Computed values

| Crystal | Space group | Case | Theory | Remark | Result |
|---|---|---|---|---|---|
| In1 Pd2 | Pnma, No. 62 | single-crystalline, specularity parameter p = 0, average over crystal orientations | RPBE + a Boltzmann size-effect model | not checked against measurements; its bulk resistivity comes from a calculation that missed its lab check | square-wire resistivity at 295 K and 5 nm linewidth 50.7 uOhm cm; square-wire resistivity at 295 K and 10 nm linewidth 33.5 uOhm cm; square-wire resistivity at 295 K and 20 nm linewidth 24.7 uOhm cm; square-wire resistivity at 295 K and 50 nm linewidth 19.4 uOhm cm |
| HfAu3 | Pmmn | averaged over orientations, single crystal with fully diffuse surfaces, with the a axis shorter than b | r²SCAN + a Boltzmann size-effect model | not checked against measurements; its bulk resistivity comes from a calculation that missed its lab check | square-wire resistivity at 295 K and 5 nm linewidth 55.7 uOhm cm; square-wire resistivity at 295 K and 10 nm linewidth 39.2 uOhm cm; square-wire resistivity at 295 K and 20 nm linewidth 31.0 uOhm cm; square-wire resistivity at 295 K and 50 nm linewidth 26.3 uOhm cm |
| TaIr | Pmma | (111) top surface, current along [01-1], single crystal with fully diffuse surfaces | PBEsol + a Boltzmann size-effect model | not checked against measurements; its bulk resistivity comes from a calculation that missed its lab check; the lattice has imaginary phonons at 295 K in one or more functionals | square-wire resistivity at 295 K and 5 nm linewidth 42.4 uOhm cm; square-wire resistivity at 295 K and 10 nm linewidth 33.7 uOhm cm; square-wire resistivity at 295 K and 20 nm linewidth 29.5 uOhm cm |
| delafossite platinum cobaltate | - | single-crystalline, specularity parameter p = 0, average over crystal orientations | r²SCAN + a Boltzmann size-effect model | not checked against measurements; its bulk resistivity comes from a calculation that missed its lab check | square-wire resistivity at 295 K and 5 nm linewidth 42400 uOhm cm; square-wire resistivity at 295 K and 10 nm linewidth 21900 uOhm cm; square-wire resistivity at 295 K and 20 nm linewidth 11600 uOhm cm; square-wire resistivity at 295 K and 50 nm linewidth 5510 uOhm cm |